DFT results

When W<sub>2</sub>LaSiGeC (P4mm, tetragonal) (lattice parameters set to LaCr<sub>2</sub>SiGeC values) is calculated with PET-OMat-S (machine-learned potential), the shear modulus (Hill average) is 122.0 GPa, the Young's modulus (Hill average) is 316.7 GPa, the elastic constant C11 is 510.4 GPa, the elastic constant C12 is 136.8 GPa, the elastic constant C13 is 180.7 GPa and the elastic constant C33 is 355.4 GPa.